With vdW-DF2, we obtain for CF3 adsorbed on the bare (110) facet of Mo (molecular adsorption, coverage 0.89 nm⁻²) a shortest C-Mo bond length between adsorbate and surface of 2.28 Å.